Simulation summary

Q: What does DD-PBE0 on HSE06 geometries give for a substitutional B impurity at the Si site paired with a substitutional C impurity at the Si site (B_Si–C_Si) in beta-Si₃N₄ in P6₃/m (charge +1, spin 1, about Cs symmetry, nucleus: N with 1 B at 1.57 Å and 2 Si at 1.73 Å, 2.45 Å from the atom with the most spin, mean of 2 alike)?
A: The ¹⁴N isotropic hyperfine coupling constant is 6.05 MHz, the ¹⁴N dipolar HFCC A_dip (A∥ = A_iso + 2A_dip) is 2.73 MHz, the ¹⁴N nuclear quadrupole coupling constant is -2.20 MHz and the net unpaired spin inside the atomic Voronoi polyhedron is 0.094 electrons.

Q: What does r2SCAN on HSE06 geometries give for a substitutional Ni impurity at the Ga site (Ni_Ga) in wurtzite GaN in P6₃mc (charge -1, spin 1, about C1 symmetry, nucleus: N with 3 Ga at 1.91 Å and 1 Ni at 2.02 Å, 2.02 Å from the atom with the most spin) (remark: in a test radical the isotropic part was over 25% off the all-electron value)?
A: The ¹⁴N isotropic hyperfine coupling constant is 11.1 MHz and the ¹⁴N dipolar HFCC A_dip (A∥ = A_iso + 2A_dip) is 2.24 MHz.